Calculated properties

PBE+D3(BJ) predicts that SSb$_{2}$Te$_{2}$ [R3m] (remark: doubtful) has an electron band mass of 0.14 m₀.
r²SCAN+D3(BJ) gives BiSb$_{5}$Te$_{9}$ [Cm] an electron band mass of 0.12 m₀.
AM05 predicts that Cs2GaBSe6 [P21] has an electron band mass of 0.85 m₀.
PBE+D3(BJ) gives S$_{7}$SeSn$_{4}$ [P3m1] an electron band mass of 0.39 m₀.
PBE predicts that N$_{4}$SiSnZn$_{2}$ [Pc] has an electron band mass of 0.19 m₀.
PBEsol predicts that Na3LiNb4O12 [R3] has an electron band mass of 1.02 m₀.
PBE gives Li$_{2}$NbO$_{6}$Ta [R3] (remark: doubtful) an electron band mass of 3.01 m₀.
PBE+D3(BJ) gives GaO$_{4}$TlZn [R3m] an electron band mass of 0.13 m₀.
PBE predicts that AlCdInO$_{4}$ [R3m] has an electron band mass of 0.22 m₀.
rev-vdW-DF2 gives SSeZr [C2/m] an electron band mass of 0.55 m₀.
optB88-vdW gives Br$_{7}$ClHfZr [P1] (remark: doubtful) an electron band mass of 4.75 m₀.
r²SCAN predicts that BaHf$_{4}$O$_{12}$PbSr$_{2}$ [P4/mmm] (remark: doubtful) has an electron band mass of 0.85 m₀.
mBJ predicts that Hf$_{2}$O$_{9}$Pb$_{3}$Ti [P3m1] has an electron band mass of 2.10 m₀.
rev-vdW-DF2 predicts that SnMgO2 [Aem2] has an electron band mass of 0.40 m₀.
PBE predicts that MgSe$_{2}$Zn [P6$_{3}$mc] has an electron band mass of 0.13 m₀.
r²SCAN gives O$_{9}$Sr$_{3}$Ti$_{2}$Zr [Cmmm] an electron band mass of 0.67 m₀.